{"formula": "Ca2MgO3", "sg": "P-3m1, No. 164", "case": "Vac_O, Wyckoff position 2d (1/3, 2/3, 0.85)", "xc": "DD-RSH-CAM", "remark": "further charges may be stable", "(2+/+) thermodynamic transition level above the valence band edge [eV]": 3.55, "(2+/+) thermodynamic transition level below the conduction band edge [eV]": 3.99, "(+/0) thermodynamic transition level above the valence band edge [eV]": 4.97, "(+/0) thermodynamic transition level below the conduction band edge [eV]": 2.57}
{"formula": "BaF4(010) slab", "sg": "P2_1/m, No. 11", "case": "BaF4-terminated, with BaF4 beneath, from the bulk band edges", "xc": "r2SCAN", "ionisation energy [eV]": 8.02}
{"formula": "CaInF5", "sg": "C2/c, No. 15", "case": "Li_Ca", "xc": "r2SCAN with HSE06 band edges", "remark": "further charges may be stable", "emission FWHM at room temperature for electron capture in charge state 0 [eV]": 0.85}
{"formula": "Ta2PdTe7", "sg": "C2/m, No. 12", "xc": "r2SCAN+rVV10", "D(EF) with spin-orbit interaction [per eV per atom]": 0.15}
{"formula": "K2Fe(SO4)2·6H2O", "sg": "P21/c", "case": "(001) surface, ending in H (out of OH2) over H, OH (out of OH2), 2 O, H, K, SO2H, O, H, FeO2, H, O, SO2H, K, H, 2 O, OH2, H, H, OH2 and 2 O", "xc": "r2SCAN+U", "unoccupied surface-state position below the conduction band edge [eV]": 0.26, "isotropic surface stress f (tensile positive) [N/m]": 0.2}
{"formula": "LaCuSe2", "sg": "P2_1/c, No. 14", "case": "N_Se, 4e site (0.09, 0.72, 0.5)", "xc": "r2SCAN with HSE06 band edges", "(0/-) thermodynamic transition level above the valence band edge [eV]": 0.02, "(0/-) thermodynamic transition level below the conduction band edge [eV]": 1.71}
{"formula": "Ba2Ca2BiSbS(110) slab", "sg": "I4mm, No. 107", "case": "terminated by half a plane of Ca, with Ba2BiSbS beneath, from the bulk band edges", "xc": "r2SCAN+rVV10", "conduction band minimum below the vacuum level [eV]": 1.90}
{"formula": "Y2MgSe4 spinel", "case": "Zr_Y", "xc": "DD-RSH-CAM", "remark": "further charges may be stable", "(+/0) thermodynamic transition level above the valence band edge [eV]": 2.24, "(+/0) thermodynamic transition level below the conduction band edge [eV]": 0.42}